Computed values

With optB88-vdW//rev-vdW-DF2, we obtain for adsorbed AlCl3F on the Al-terminated γ-TiAl(110) surface (remark: the same calculation in rev-vdW-DF2 missed its lab check) a formation energy (reference phases: Al(s), HCl(g), HF(g), H2(g)) of -6.89 eV.
With B2GP-PLYP-D3(BJ)//ωB97X-D3(BJ), we obtain for the gas-phase dissociative ionization e⁻ + Ta(NEt)I3 → Ta(NEt)I2⁺ + I + 2 e⁻ (remark: not checked against measurements) a 0 K thermochemical limit for the reaction of 10.97 eV.
With HSE06, we obtain for C on In's site in zinc-blende InP (F-43m) a minimum C–P interatomic distance in charge state +1 of 2.00 angstrom, a Δr(C) from the lattice site, q = +1 of 0.03 angstrom, a minimum C–P interatomic distance in charge state 0 of 1.85 angstrom, a Δr(C) from the lattice site, q = 0 of 0.65 angstrom, a minimum C–P interatomic distance in charge state -1 of 1.82 angstrom and a Δr(C) from the lattice site, q = -1 of 0.92 angstrom.
Calculations on Li migration by the vacancy mechanism in Ti2N (P42/mnm) (on Ti's site, paired with a vacancy of Ti) with r2SCAN yield a Li magnetic moment in the lowest-energy configuration of 0.0 μB, a relaxation volume in the lowest-energy state of -4.0 Å³ and a minimum Li-N distance in the ground state of 2.04 angstrom.
With r²SCAN+rVV10, we obtain for CF2 adsorbed at aminated monoclinic HfO2(001) (bridging NH2: 3.8 nm⁻², bridging OH: 3.8 nm⁻²) (coverage 0.95 per nm², reacted: CHF2 (with H from the surface, on N)) (remark: not checked against measurements; the surface is metastable, as it has a lower form; other products may be lower) a reactive adsorption energy relative to the gas-phase molecule (negative = exothermic) of -2.89 eV.
Calculations on [Y(H2O)8]³⁺ + NO3⁻ ⇌ [Y(NO3)(H2O)7]²⁺ + H2O in water (ligand, in any protonation state: nitrate) with PBE0-D3(BJ)/SMD//B3LYP-D4 with no outer waters (remark: the same calculation in ωB97M-V/SMD missed its lab check; the method's mean absolute error on like measurements is 8.8 log units) yield a log K for binding at 25 °C of 0.8.
Calculations on the reaction NH2* + aniline → NHPh* + NH3 (surface group's replacement) on NH2-terminated α-cristobalite SiO2(101) (4.9 groups per nm²) (1.63 nm² cell) with r²SCAN+rVV10 (remark: not checked against measurements; the surface is metastable, as it has a lower form) yield a pre-reaction adsorption energy (negative = energetically favorable) of -0.76 eV, a ΔE from infinitely separated reactants to infinitely separated products of -0.26 eV, a reaction energy ΔEr before product desorption, referenced to the separated reactants of -0.70 eV and a desorption energy of the gas-phase product of 0.44 eV.
Calculations on an In atom (neighbours O at 2.03, 2.19, 2.24, 2.26, 2.29 and 2.30 Å; nearest metal Zn at 3.21 Å; 2.68 Å from the defect) at interstitial H (charge +1; as a hydroxyl; nearest metals Ga at 2.5 Å, Ga at 2.6 Å, In at 2.6 Å, In at 2.7 Å and In at 2.7 Å) in a-InGaZnO4 (cooling rate 3 K/ps) with HSE06 on r²SCAN geometries (remark: such values missed their lab check, which had only other elements; a learned potential made the glass) yield a ¹¹⁵In NQCC (C_Q) of -222 MHz and an electric field gradient asymmetry parameter of 0.80.
Calculations on dissolved Ag in TaSi2 (P6222) (rich limits set by the pure elements or spontaneous vacancies, ignoring other compounds) with RPBE on r²SCAN geometries (remark: the same calculation in r2SCAN missed its lab check; this route is in doubt) yield an equilibrium activation energy Q for diffusion via Ta vacancies in the Ta-rich limit, measured from its lowest-energy site of 10.65 eV and a Q (V_Ta mechanism, equilibrium, Si-rich, from the most stable site) of 7.31 eV.
With RPBE, we obtain for a single Ir adatom on clean NiSi(010) (Pnma setting with b as the shortest axis) (including any reaction with the surface) (remark: the same calculation in r2SCAN+rVV10 missed its lab check; may include a change of the surface itself; it reacts with the surface, and a lower structure may well be missing; the thin slab distorts; the surface is metastable, as it has a lower form) an energy gain on adsorption of an isolated atom, E(slab) + E(free atom) − E(adatom/slab) of 7.07 eV.
With ωB97M-V//ωB97X-D3(BJ), we obtain for dissociative electron attachment to gas-phase SiH2(OH2) yielding H⁻ and SiH(OH2) (remark: not checked against measurements) a 0 K thermochemical limit for the reaction of 2.57 eV.
With transition-state theory on optB88-vdW//r²SCAN+rVV10 (no better than guessing on published processes), we obtain for the initial uptake of bis(ethylcyclopentadienyl)ruthenium after the inhibitor (dimethylamino)trimethylsilane (100 Pa; a layer with a one-molecule gap in each cell wherever it stays) on clean ruthenium (0001) versus OH-terminated amorphous HfO2 (6.7 OH/nm²) (precursor at 10 Pa) (remark: r2SCAN+rVV10 missed its lab check on sticking probabilities; first steps on ideal surfaces, not a film's selectivity; one patch of a glass that a learned potential made; the limits are for a further step that takes 1 s or no time; this approach missed its lab check on selectivity; uptake on HfO2 is rough; uptake on Ru(0001) may be too high) a lower bound on log10(r_uptake on Ru(0001) / r_uptake on HfO2) at 150 °C of 0.0 and an upper bound of log_10(r_Ru(0001)/r_HfO2), r = uptake rate, at 150 °C of 18.7.
Calculations on a Zn atom (neighbours O at 1.92, 1.95 and 1.99 Å; H at 1.71 Å; nearest metal In at 3.21 Å; 1.71 Å from the defect) at interstitial H (charge -1; as H on metal; nearest metals Zn at 1.7 Å, In at 1.9 Å, In at 2.9 Å, Zn at 3.1 Å and In at 3.5 Å) in amorphous In-Ga-Zn oxide (In:Ga:Zn = 5:1:3) with HSE06 on r²SCAN geometries (remark: such values missed their lab check; a learned potential made the glass; usually not the lowest form at this charge; includes a lasting rearrangement of the glass) yield a C_Q (e²qQ/h) of ⁶⁷Zn of -13.6 MHz and an electric field gradient asymmetry parameter of 0.76.
With r2SCAN, we obtain for Fe on Ta's site in Ta3N5 (Cmcm) (on the 4c site with 6 N neighbours at a mean 2.08 Å) a number of unpaired electrons in the +4 charge state of 3, a number of unpaired electrons in the -2 charge state of 5, a number of unpaired electrons in the -3 charge state of 4, a Fe local moment for q = +4 (PAW sphere) of 2.90 μB, a Fe local moment for q = -2 (PAW sphere) of 3.90 μB and a Fe local moment for q = -3 (PAW sphere) of 3.53 μB.
Calculations on LiNi2Si (Fm-3m) with LAK (remark: not checked against measurements) yield an areal ballistic conductance for transport normal to the (001) plane of 1.13 ×10¹⁵ S/m², an areal ballistic conductance for transport normal to the (110) plane of 1.18 ×10¹⁵ S/m², an areal ballistic conductance for transport normal to the (111) plane of 1.22 ×10¹⁵ S/m² and a ⟨G/A⟩ in the ballistic limit, averaged over all plane normals of 1.18 ×10¹⁵ S/m².
With PBEsol, we obtain for Si-substituted ZrO2 with the tetragonal P42/nmc structure and an Si cation fraction of 6.25% (clamped to the polar phase's (111) plane at 0% biaxial strain, in its own lowest orientation, one quasi-random Zr30Si2O64 cell) (remark: not checked against measurements) a tr(ε∞)/3 of 5.42.